Computed values

1. monoclinic Eu2Cr2O7 in C2/m: r2SCAN+U magnetisation 1.12 T, spin polarisation at Fermi level 100 %
2. monoclinic Ni2FeSe3 in P21/m: r2SCAN+rVV10 magnetisation 0.26 T, spin polarisation at Fermi level 52 %
3. Sc4Sn in Imma: DFT (r2SCAN) magnetisation 0.32 T, spin polarisation at Fermi level 26 %
4. cubic MnCoPdGa in F-43m: DFT (r2SCAN) magnetisation 1.14 T, spin polarisation at Fermi level 36 %
5. rhombohedral La2Ni16Ga in R3m: DFT (r2SCAN) magnetisation 0.33 T, spin polarisation at Fermi level -59 %
6. monoclinic Li4NiMoO6 in C2: r2SCAN+U magnetisation 0.22 T
7. tetragonal MnCu4Au5 in P4/mmm: DFT (r2SCAN) magnetisation 0.34 T, spin polarisation at Fermi level -7 %
8. Fe6Si in R-3m: DFT (r2SCAN) magnetisation 2.15 T, spin polarisation at Fermi level -45 %